Calculated properties

HSE06 on r2SCAN geometries predicts that a Zn atom (bonded to 4 O; 3.43 Å from the defect) at an O vacancy holding two H (charge 0; as two H on metals; the missing O was bonded to 1 Ga and 3 Zn; nearest metals Ga at 1.6 Å, Zn at 2.1 Å, Zn at 2.2 Å, Zn at 2.7 Å and Zn at 3.4 Å) in a-InGaZnO (In:Ga:Zn = 1:3:6) (remark: such values missed their lab check; a learned potential made the glass) has a QCC C_Q for Zn-67 of 18.8 MHz.